## zirconium carbosulfide MAX phase, neutral S interstitial, calculated in a cell of 32 atoms
DFT-r2SCAN results
largest host-atom relaxation distance: 1.378 Å

## graphite (carbon) [P6₃/mmc], neutral H in an interstitial position, calculated in a cell of 36 atoms
rev-vdW-DF2 results
largest host-atom relaxation distance: 0.271 Å

## LaYTa2O8 [P2], neutral Y interstitial, 24-atom cell
DFT-PBE results
largest host-atom relaxation distance: 0.486 Å

## CoNi3Si8 [Pmmm], neutral Co interstitial, 24-atom cell
DFT-PBEsol results
largest host-atom relaxation distance: 2.579 Å

## Si3C [Imm2], neutral Si vacancy (site 2 of 3), 40-atom cell
DFT-r2SCAN results
largest host-atom relaxation distance: 0.441 Å

## ordered ZrSe₀.₅Te₁.₅ [P3m1], neutral Cu in an interstitial position, calculated in a cell of 24 atoms
PBE+D3(BJ) results
largest host-atom relaxation distance: 0.078 Å

## TiMoTe4 [P-6m2], neutral F interstitial, under +1.5% of biaxial strain in the (0001) plane, 24-atom cell
rev-vdW-DF2 results
largest host-atom relaxation distance: 0.124 Å

## Si₇C [P4̄3m], neutral C interstitial, calculated in a cell of 32 atoms
DFT-PBE results
largest host-atom relaxation distance: 1.109 Å

## SnGe₃Si₂N₈ [Pm], neutral N monovacancy (site 8 of 8), calculated in a cell of 28 atoms
DFT-PBE results
largest host-atom relaxation distance: 0.188 Å

## GaBBi₂ [P3m1], neutral Ga interstitial, calculated in a cell of 36 atoms
DFT-PBE results
largest host-atom relaxation distance: 0.155 Å

## ordered Ge₀.₇₅Si₀.₂₅O₂ [P2], neutral F in an interstitial position, calculated in a cell of 24 atoms
DFT-PBE results
largest host-atom relaxation distance: 0.582 Å

## hexagonal-diamond germanium [P6₃/mmc], neutral H in an interstitial position, calculated in a cell of 36 atoms
DFT-PBEsol results
largest host-atom relaxation distance: 0.450 Å

## Zn₄SSe₂Te [P3m1], neutral S interstitial, calculated in a cell of 32 atoms
DFT-PBE results
largest host-atom relaxation distance: 1.107 Å

## TiSiC₂ [R3m], neutral Ti interstitial, calculated in a cell of 28 atoms
DFT-PBE results
largest host-atom relaxation distance: 0.673 Å

## ordered GaP₀.₅Sb₀.₅ [R3m], neutral H in an interstitial position, calculated in a cell of 28 atoms
DFT-PBE results
largest host-atom relaxation distance: 0.502 Å

## In₆Se₅S [P1], neutral Li in an interstitial position, calculated in a cell of 36 atoms
r²SCAN+D3(BJ) results
largest host-atom relaxation distance: 0.253 Å

## Te (tellurium) [C2], neutral O in an interstitial position, -2% biaxial strain in the (112̄0) plane, 24-atom supercell
PBE+D3(BJ) results
largest host-atom relaxation distance: 0.450 Å

## NaAg₂ [Fd3̄m], neutral H in an interstitial position, calculated in a cell of 24 atoms
DFT-r2SCAN results
largest host-atom relaxation distance: 0.088 Å

## InScS₃ [P6₃/mmc], neutral In interstitial, calculated in a cell of 30 atoms
DFT-PBE results
largest host-atom relaxation distance: 1.299 Å

## MgCd₂ZnO₄ [P3m1], neutral Zn interstitial, calculated in a cell of 32 atoms
DFT-PBEsol results
largest host-atom relaxation distance: 1.552 Å

## Mo (molybdenum) [Im3̄m], neutral O in an interstitial position, calculated in a cell of 54 atoms
DFT-PBEsol results
largest host-atom relaxation distance: 0.301 Å

## NiAl2 [P-3m1], neutral H interstitial, 27-atom cell
DFT-r2SCAN results
largest host-atom relaxation distance: 0.061 Å

## LiAlS₂ (lithium aluminum disulfide) [R3m], neutral Al interstitial, calculated in a cell of 28 atoms
DFT-PBEsol results
largest host-atom relaxation distance: 0.649 Å

## Ga₃Al₃N₅P [P3m1], neutral N interstitial, calculated in a cell of 36 atoms
DFT-r2SCAN results
largest host-atom relaxation distance: 0.936 Å